hybrid DFT (HSE06) gives NaAgF6 (sodium silver fluoride) [R-3, rhombohedral] a calculated direct band gap of 3.69 eV.
DFT (r2SCAN) gives MnBe2 [P63/mmc] a D_calc of 4.32 g/cm3, an E_coh of 3.84 eV per atom and a Fermi-level density of states of 0.14 per eV per atom. Experimentally, it has a density of 4.494 g/cm³ (X-ray density).